DFT results

At the DFT-HSE06 level, Tl2U2SnTe6 (C2/m) shows a computed VBM–CBM gap of 1.12 eV.

According to DFT-HSE06, cobaltous arsenate (#82) has a computed VBM–CBM gap of 3.47 eV.

According to DFT-HSE06, HgScF5 (Immm) has a computed VBM–CBM gap of 4.89 eV.

According to DFT-HSE06, CsLi2OsCl8 (#2) has a computed VBM–CBM gap of 1.66 eV.

According to DFT-HSE06, PdAuF5 (#2) has a computed VBM–CBM gap of 1.89 eV.

At the DFT-HSE06 level, Ti3PN2 (#194) shows a computed VBM–CBM gap of 0.00 eV.

According to DFT-HSE06, NaMn2MoF8 (#65) has a computed VBM–CBM gap of 4.42 eV.

At the DFT-r2SCAN level, CaAuGa2 (Cmcm) shows a computed VBM–CBM gap of 0.00 eV.

According to DFT-HSE06, Fe2O(SO4)2·7H2O (P-1) has a computed VBM–CBM gap of 3.89 eV.

At the r2SCAN+rVV10 level, Sr2CaBi2 (#164) shows a computed VBM–CBM gap of 0.53 eV.

According to DFT-HSE06, Cu6FeO8 (Fm-3m) has a computed VBM–CBM gap of 0.75 eV.

According to DFT-HSE06, NaAuO (#139) has a computed VBM–CBM gap of 2.08 eV.